At the PET-MAD, on a structure that it relaxed and DFT didn't level, an Os₂PtW₂(001) slab (space group Cmcm, orthorhombic) shows an E_ads(H) (MLIP relaxation and energy) of -0.64 eV, an E_ads(N) (MLIP relaxation and energy) of -1.28 eV and an E_ads(H) − E_ads(N) (MLIP relaxation and energies) of 0.64 eV.
At the PET-MAD, on a structure that it relaxed and DFT didn't level, a Hg₂Pd(0001) slab (space group P3̄m1, trigonal) shows an E_ads(H) (MLIP relaxation and energy) of 0.10 eV.
According to learned potential, on a structure that it relaxed and DFT didn't, the (0001) surface of Ti4Ni2P5 (space group R-3m) has an E_ads(H) (MLIP relaxation and energy) of 0.24 eV, an OH adsorption energy from relaxation with a machine-learned potential of 0.41 eV and a difference in adsorption energies (H minus OH) from geometry optimisation with a machine-learned force field of -0.17 eV.
At the PET-MAD, on a structure that it relaxed and DFT didn't level, a BiIn₂Ni₂(0001) slab (space group P3̄m1, trigonal) shows an E_ads(H) (MLIP relaxation and energy) of 0.09 eV, a CO adsorption energy from relaxation with a machine-learned potential of -0.64 eV and a difference in adsorption energies (H minus CO) from geometry optimisation with a machine-learned force field of 0.73 eV.
According to learned potential, on a structure that it relaxed and DFT didn't, a Ga₃Re(010) slab (space group Cmcm, orthorhombic) has an E_ads(H) (MLIP relaxation and energy) of -0.53 eV, an E_ads(O) (MLIP relaxation and energy) of 0.34 eV and an E_ads(H) − E_ads(O) (MLIP relaxation and energies) of -0.88 eV.
At the learned potential, on a structure that it relaxed and DFT didn't level, a Cu₃Mg₂Si(101̄0) slab (space group P6₃/mmc, hexagonal) shows an E_ads(H) (MLIP relaxation and energy) of -0.45 eV, a CH₃ adsorption energy from relaxation with a machine-learned potential of 0.40 eV and a difference in adsorption energies (H minus CH₃) from geometry optimisation with a machine-learned force field of -0.85 eV.
At the learned potential, on a structure that it relaxed and DFT didn't level, a LaNiSi₂(110) slab (space group Cmcm, orthorhombic) shows an E_ads(H) (MLIP relaxation and energy) of -0.31 eV, an E_ads(C) (MLIP relaxation and energy) of 2.51 eV and a CH₃ adsorption energy from relaxation with a machine-learned potential of 0.25 eV.
At the learned potential, on a structure that it relaxed and DFT didn't level, an orthorhombic GeRh(011) slab shows an E_ads(H) (MLIP relaxation and energy) of -0.33 eV, an E_ads(O) (MLIP relaxation and energy) of 1.40 eV and an E_ads(H) − E_ads(O) (MLIP relaxation and energies) of -1.73 eV.